Computed values

- Au8Ag3(100) slab (C2/m), 13.2 Å film: HISS (remark: doubtful: it includes the strain energy of another functional's geometry) E_surf 1.07 J/m2
- Sr3GeO(001) slab (Pnma), 7.1 Å film: PBEsol (remark: doubtful: the cell's symmetry or starting geometry may have kept it from a lower structure) E_surf 0.59 J/m2
- Ca6AuSb2(10-10) slab (P-62m), 7.1 Å film: r2SCAN+SOC (remark: doubtful: it includes the strain energy of another functional's geometry) E_surf 0.62 J/m2
- LiInF3(110) slab (P-1), 8.8 Å film: HSE06 (remark: doubtful: it includes the strain energy of another functional's geometry) E_surf 0.96 J/m2
- Au8Sn (I4/mmm), (001) surface, 8.2 Å film: HSE06 (remark: doubtful: it includes the strain energy of another functional's geometry) E_surf 0.87 J/m2
- Ba2MgAsSb (Cmc21), (100) surface, 7.1 Å film: HISS+SOC (remark: doubtful: it includes the strain energy of another functional's geometry) E_surf 0.78 J/m2
- SrCa2Au3(101) slab (P4/mmm), 10.3 Å film: r2SCAN E_surf 0.83 J/m2
- Mg3Au2In(110) slab (P4/mmm), 9.4 Å film: PBEsol E_surf 0.83 J/m2
- ZrNi4P2(001) slab (P4_2/mnm), 3.5 Å film: r2SCAN+rVV10 (remark: doubtful: it includes the strain energy of another functional's geometry) E_surf 2.32 J/m2
- MoAl (P4/nmm), (100) surface, 6.4 Å film: HSE06 (remark: doubtful: it includes the strain energy of another functional's geometry) E_surf 2.78 J/m2
- IrRh2(001) slab (I4_1/amd), 5.7 Å film: r2SCAN E_surf 2.95 J/m2
- molybdenum dinitride(11-20) slab (P-6m2), 11.5 Å film: LDA (remark: doubtful: it includes the strain energy of another functional's geometry) E_surf 3.69 J/m2
- SrScP(100) slab (P4/nmm), 4.2 Å film: PBEsol E_surf 0.82 J/m2
- PtPd5(100) slab (C2/m), 6.7 Å film: PBEsol E_surf 1.75 J/m2
- PdAuBi4(001) slab (P2_1/c), 10.2 Å film: PBEsol E_surf 0.41 J/m2
- DyCuAs2(100) slab (P4/nmm), 3.9 Å film: PBEsol (remark: doubtful: the reference from which the result counts may be unsound) E_surf 1.06 J/m2
- bcc strontium(111) slab, 5.4 Å film: PBEsol+D3(BJ) (remark: doubtful: it includes the strain energy of another functional's geometry) E_surf 0.50 J/m2
- YNiGa(010) slab (Pnma), 4.2 Å film: SevenNet-0 (machine-learned potential) E_surf 1.00 J/m2
- Ag4Al3(001) slab (I4/mmm), 13.9 Å film: LDA (VWN) (remark: doubtful: it includes the strain energy of another functional's geometry) E_surf 1.40 J/m2
- CaPtAs(11-20) slab (P-6m2), 4.2 Å film: LDA (remark: doubtful: it includes the strain energy of another functional's geometry) E_surf 1.07 J/m2
- CaIrIn4(001) slab (Pmma), 14.9 Å film: r2SCAN E_surf 0.94 J/m2
- Ca2Pd2Ga (C2/c), (010) surface, 11.3 Å film: r2SCAN+D3(BJ) E_surf 1.32 J/m2
- Fe5WSi4(110) slab (P4/mmm), 5.8 Å film: HSE06 (remark: doubtful: it includes the strain energy of another functional's geometry) E_surf 2.79 J/m2
- Pb3Se2Te(110) slab (P2/m), 11.4 Å film: PBEsol E_surf 0.43 J/m2
- Zr3RhNi2Ga3(10-10) slab (P-62m), 6.0 Å film: r2SCAN+rVV10 E_surf 2.57 J/m2
- Pt2Cu(001) slab (Cmcm), 3.9 Å film: PET-OMat-S (machine-learned potential) E_surf 1.83 J/m2
- ordered Zr0.5Ti0.5Fe(110) slab (P4/mmm), 6.4 Å film: PET-OMat-S (machine-learned potential) E_surf 2.03 J/m2
- MgZr2Ti(110) slab (P4/mmm), 8.5 Å film: r2SCAN E_surf 1.59 J/m2
- Mg2HgSe3(010) slab (Cc), 12.7 Å film: r2SCAN+SOC (remark: doubtful: it includes the strain energy of another functional's geometry) E_surf 0.37 J/m2
- BeZnTe2(110) slab (I-42d), 6.2 Å film: PET-OMAD-S+D3(BJ) (machine-learned potential) E_surf 0.70 J/m2
- TiNi3Al4 (I4/mmm), (100) surface, 5.8 Å film: PBEsol E_surf 1.92 J/m2
- Hf2MoRu (P4/mmm), (110) surface, 11.4 Å film: mBEEF (remark: doubtful: it includes the strain energy of another functional's geometry) E_surf 2.40 J/m2